Simulation summary

Si0.5Ge0.5(100) 2×1 with a single F bonded to each dimer atom, etch step (*Ge)2SiF2 + F2(g) → (*Ge)SiF3 + *GeF (F2 breaking the Si-Ge back bond; once the site has reacted with 1 F2), at a site where one Si atom starts bonded to F at 1.58, F at 1.59, Ge at 2.37, Ge at 2.37 Å, 1.22 nm² cell by RPBE//r2SCAN+rVV10 (remark: not checked against measurements; one random arrangement of the alloy) -> adsorption energy before reaction (negative if bound) 0.17 eV, energy of the product relative to the separated reactants -5.87 eV, minimum ΔE_rxn over the sites sampled (separated reactants → product) -6.13 eV
cubic Y2O3 [Ia-3], Si on Y's site next to a vacancy of O, in its lowest form at each charge by HSE06 hybrid DFT (remark: not checked against measurements) -> charge-state +2 relaxation volume, Fermi level pinned to the valence band edge -12.3 Å³, ΔV_rel (q = +2, EF = EC) -3.0 Å³
amorphous SiO2 with a surface OH density of 4.1 nm⁻², C atom (in C4H10OSi; bonded to 2 H, C and Si) of the adsorbed product of the step O-H* + O-Si(nPr)(OMe)2* → (O)2Si(nPr)(OMe)* + MeOH (earlier: Si(nPr)(OMe)3 binds at O-H and loses OMe as MeOH), coverage 0.69 per nm² by r2SCAN on r2SCAN+rVV10 geometries (remark: one small patch, and a learned potential made the glass; the surface is metastable, as it has a lower form; the product may have lower forms) -> ground-state Bader charge of C -0.73 e, Bader charge on C in the core-hole state, including the charge of the hole -1.41 e, adsorbate Bader electron gain in the core-hole state (overstates charge transfer) 0.11
bare (001)-oriented monoclinic HfO2 surface, ordered monolayer of the sulfonic acid C12H26O3S (R-SO3H → RSO3* + H*, R = dodecyl, H* on a surface anion) by r2SCAN+rVV10 on rev-vdW-DF2 geometries (remark: this kind of calculation missed its lab check; at one density or more, includes a rearrangement of the surface) -> most favorable packing density by energy per molecule (2.53 or 3.79) 2.53 molecules/nm²
non-crystalline InGaZnO4 formed by cooling at 270 kelvin per picosecond, Zn atom (bonded to 4 O; 3.50 Å from the defect) at an O vacancy holding one H (charge +1; as H on metal; the missing O was bonded to 2 In and 1 Zn; nearest metals Zn at 1.9 Å, In at 2.1 Å, In at 2.3 Å, Ga at 3.2 Å and Ga at 3.3 Å) by HSE06 on r2SCAN geometries (remark: such values missed their lab check; a learned potential made the glass) -> ⁶⁷Zn NMR quadrupolar coupling parameter C_Q 31.9 MHz
free-standing (112) slab of tetragonal (P42/nmc) ZrO2 with 8 cation layers, indexed on a 3.6 × 3.6 × 5.2 Å cell, with 3 HCl taken up on each face per 37 Å² cell by r2SCAN+rVV10 (remark: not checked against measurements; it may have no barrier to the lower form; only metastable) -> d_1,2 (cation layers numbered from the surface, mean of both surfaces) 1.832 Å, d_2,3 (cation layers numbered from the surface, mean of both surfaces) 1.877 Å, d_3,4 (cation layers numbered from the surface, mean of both surfaces) 1.805 Å, d_4,5 (cation layers numbered from the surface, mean of both surfaces) 1.857 Å
single Al_Mo defect on a site 2.3 Å under the stepped (321) surface of Mo by RPBE on rescaled rev-vdW-DF2 geometries (remark: the same calculation in rev-vdW-DF2 missed its lab check on pure metals) -> ΔE_sub (Al from Al(s), Mo to Mo(s)) -0.46 eV, energy of segregation from the corresponding site 4.0 Å deep to this site (negative if favorable) 0.04 eV
Ir(111) with one fcc-bound O atom per four top-layer Ir atoms (2×2 periodicity), C atom (in C14H17Ru; bonded to 2 H and C, and to Ir of the surface) of the adsorbed product of the step Ru(EtCp)2 → C14H17Ru* + H* (Ru(EtCp)2 dissociates at a C-H bond of an ethyl's CH3), coverage 0.98 per nm² by RPBE ΔSCF on r2SCAN+rVV10 geometries (remark: its lab check passed, but had no case like this; the product may have lower forms) -> Fermi-referenced C 1s XPS binding energy calibrated to a single measured peak 282.85 eV
4H-SiC(0001):H (one Si–H bond per topmost Si), reaction Si-H* + HfCl4 → Si-Cl* + HfHCl3, 0.98 nm² cell, gas at 10 Pa by transition-state theory on r2SCAN+rVV10 (remark: this method missed its lab check on sticking probabilities; on the hexagonally stacked one of this polytype's two terraces; other bonds change too) -> log10(r_net / s⁻¹) per site at 150 °C, competing reactions neglected -16.5, log10(r_net / s⁻¹) per site at 250 °C, competing reactions neglected -13.4, log10(r_net / s⁻¹) per site at 350 °C, competing reactions neglected -11.3, log10(r_net / s⁻¹) per site at 450 °C, competing reactions neglected -9.8
silicon-I, W_i defect, neutral, 1e20 defects/cm³ by r2SCAN + T-matrix and Boltzmann transport (remark: this method missed its lab check) -> phonon thermal conductivity at 300 K including only the defect's force-constant perturbation and not its mass 102 W m-1 K-1
an isolated pair of neutral Se and Sb atoms, lowest electronic state found, positive if the Sb end is positive by scalar-relativistic r2SCAN -> dipole moment at a separation of 2.2 Å 1.35 D
zinc-blende boron phosphide [F-43m], Ru_i defect, with the pure elements as reservoirs by r2SCAN with HSE06 band edges (remark: a lower state may be missing; not checked against measurements) -> E_form (EF at midgap) 5.54 eV, most stable charge state with the Fermi level at midgap 0.00 e
the aqueous cleavage of the Si-O bond of Si(OH)3-OPO(OH)2 (a cluster model of phosphosilicate glass) by F⁻, 3 further explicit waters, etchant at 1 mol/L, associative path by ωB97M-V/SMD//B3LYP-D4 (remark: this method missed its lab check) -> effective activation Gibbs energy at 25 °C (maximum rise above the lowest preceding minimum, reactants included) 28.4 kJ mol⁻¹, log10 of the pseudo-first-order Eyring rate constant per bond in s⁻¹ at 25 °C and 1 mol/L etchant 7.8
the gas-phase dissociative ionization e⁻ + IrCp(PMe3) → IrCp + PMe3⁺ + 2 e⁻ by B2GP-PLYP-D3(BJ)//ωB97X-D3(BJ) (remark: not checked against measurements) -> minimum energy thermochemically required for the reaction at 0 K 10.81 eV
gas-phase reaction SnCl3(NEtMe) → SnCl3(NHMe) + C2H4 by ωB97M-V//PBE0-D3(BJ) (remark: not checked against measurements) -> HTS − H_reactants at 298 K, single step 291.6 kJ mol⁻¹, ΔG^‡ for one step at 298 K, 1 bar 290 kJ mol⁻¹, ΔG^‡ for one step at 500 K, 1 bar 290 kJ mol⁻¹, ΔG^‡ for one step at 700 K, 1 bar 290 kJ mol⁻¹
amorphous indium gallium oxide with an atomic In:Ga ratio of 3:1, In atom (bonded to 6 O at 2.09 to 2.28 Å), defect-free, quenched sample 1 by LAK on r2SCAN geometries (remark: such values missed their lab check, which had only other elements; a learned potential made the glass; the sign means little, as η is near 1) -> ¹¹⁵In nuclear quadrupole coupling constant (C_Q) -134 MHz
Al1 Pt1 [P2_13], off-center O_Al by r2SCAN + defect scattering theory (remark: not checked against measurements; only the initial slope, as a whole at.% may add far less; spin-orbit coupling would change it) -> Δρ0/c in the dilute limit 140 μΩ cm per at.%
CF2/α-Al2O3(0001) adsorption system, fluorinated surface with 15.3 bridging fluorine atoms/nm², coverage 0.73 per nm², intact by r2SCAN+rVV10 (remark: not checked against measurements) -> E_ads (negative for stable adsorption) -0.18 eV
reaction RuCp2* → Ru(Cp)* + (Cp)* on Ru(0001) precovered with 1.3 (Cp) per nm², 1.59 nm² cell by rev-vdW-DF2 (remark: DFT didn't follow the whole path) -> Ru-C bond length in the transition state (breaking bond) 2.18 Å, ν_imag of the transition state (magnitude, slab frozen) 106 cm-1, net charge on the adsorbate at the saddle point (Bader partitioning) -0.29 e, E_ZPE(TS) − E_ZPE(IS) -0.17 eV
amorphous In-Ga-Zn-O (In:Ga:Zn = 3:1:2), Zn atom (bonded to 4 O; 3.67 Å from the defect) at an O vacancy holding one H (charge -1; as H on metal; the missing O was bonded to 3 In; nearest metals In at 1.5 Å, In at 2.2 Å, Ga at 2.5 Å, In at 2.7 Å and In at 3.5 Å) by HSE06 on r2SCAN geometries (remark: such values missed their lab check; a learned potential made the glass; it may ionize in a larger cell; metals trap two of the electrons, and in HSE06 such forms are almost never as stable as charge +1; includes a lasting rearrangement of the glass) -> ⁶⁷Zn NMR quadrupolar coupling parameter C_Q -12.8 MHz
[HfF3(OH)3]²⁻(aq), octahedral, singlet by B3LYP-D4/C-PCM with 12 explicit outer waters -> average first-shell Hf–F distance 2.067 Å, average hafnium–hydroxide bond distance 2.093 Å, H-bond count with outer waters (solute as donor) 3, number of H-bonds accepted by the solute from the outer waters 10
Bi2 Ge3 Te6 [R3m], r2SCAN structure by DFT (PBEsol) (remark: without dispersion, so weakly bound layers or chains may lie too far apart; it has a gap, or nearly one, in some functional, so may be no metal) -> Fermi velocity averaged over the Fermi surface 3.49 ×10⁵ m/s
gaseous Hf(MeCp), name: (methylcyclopentadienyl)hafnium by ωB97M-V//ωB97X-D3(BJ) (remark: not checked against measurements; a ground state's spin is unsure; spin-contaminated) -> ionization energy (adiabatic) 5.87 eV
the gas-phase dissociative electron attachment e⁻ + Hf(OMe)2 → Hf(OMe) + OCH3⁻ by PBE0-D3(BJ)//ωB97X-D3(BJ) (remark: not checked against measurements) -> minimum energy thermochemically required for the reaction at 0 K 3.59 eV